Simulation summary

## Fe3CuBi4Te4 (Pm)
r²SCAN results
remark: not the ground state
mean shortest distance from Bi to any other atom: 2.692 Å